Relaxed structures from a DFT study of the reaction CoCl2* → CoCl* + Cl* on Al/Co-terminated CoAl(110) precovered with 6.6 CH3 per nm²

They can include metastable forms and reference structures, such as a clean host or a free molecule. Learned potentials proposed many of the starting structures, and made any amorphous part.

A slab (Al32C6Co32H18), relaxed in rev-vdW-DF2 with the first 32 atoms held:
88
Lattice="9.8332 0 0 -3.2777 9.2708 0 0 0 22.5" pbc="T T F"
Al 0 0 6
Co 2.458 0 6
Al 4.917 0 6
Co 7.375 0 6
Co -0.819 2.318 6
Al 1.639 2.318 6
Co 4.097 2.318 6
Al 6.555 2.318 6
Al -1.639 4.635 6
Co 0.819 4.635 6
Al 3.278 4.635 6
Co 5.736 4.635 6
Co -2.458 6.953 6
Al 0 6.953 6
Co 2.458 6.953 6
Al 4.917 6.953 6
Co 0.819 1.159 8.007
Al 3.278 1.159 8.007
Co 5.736 1.159 8.007
Al 8.194 1.159 8.007
Al 0 3.477 8.007
Co 2.458 3.477 8.007
Al 4.917 3.477 8.007
Co 7.375 3.477 8.007
Co -0.819 5.794 8.007
Al 1.639 5.794 8.007
Co 4.097 5.794 8.007
Al 6.555 5.794 8.007
Al -1.639 8.112 8.007
Co 0.819 8.112 8.007
Al 3.278 8.112 8.007
Co 5.736 8.112 8.007
Co 7.355 0.007 10.008
Co -0.795 2.293 9.984
Al 1.666 2.305 10.048
Co 4.099 2.335 10.005
Al 6.573 2.326 10.041
Al -1.623 4.622 9.985
Co 0.83 4.637 9.988
Co 5.739 4.634 9.992
Al 3.29 4.651 10.035
Al -0.002 6.938 10.046
Co 7.369 6.946 9.987
Co 2.445 6.965 10.006
Al 4.907 6.958 9.997
Al 6.555 9.25 10.049
Co -0.815 9.255 9.994
Al 4.914 0.01 10.068
Al 3.303 1.144 12.025
Al 8.245 1.132 12.046
Co 5.812 1.234 12.05
Al 0.124 3.393 11.993
Co 2.55 3.521 12.019
Co 7.544 3.494 11.973
Co -0.802 5.66 11.975
Al 6.604 5.744 12.003
Co 4.205 5.83 11.98
Co 5.716 7.998 11.992
Al -1.635 8.057 12.04
Co 0.852 1.076 12.082
Al 4.981 3.471 12.084
Al 1.662 5.76 12.072
Co 0.798 8.054 12.082
Al 3.232 8.138 12.057
C 7.803 4.906 13.623
C 4.459 7.248 13.628
C 2.069 4.178 13.931
H -1.036 5.347 13.922
C 5.415 1.932 13.965
H 7.81 3.86 14.015
H 4.425 6.175 13.962
H 5.447 7.646 13.981
C 0.813 0.979 14.118
C 0.687 8.034 14.117
H 7.046 5.45 14.225
H 3.697 7.775 14.24
H 5.279 2.993 14.277
H 2.017 5.235 14.277
H 4.561 1.397 14.413
H 1.176 3.696 14.364
H 1.722 1.437 14.537
H -0.046 1.533 14.535
H 6.33 1.618 14.491
H 2.95 3.769 14.455
H 0.51 7.031 14.537
H -0.122 8.678 14.503
H -2.539 9.225 14.517
H 1.624 8.418 14.552
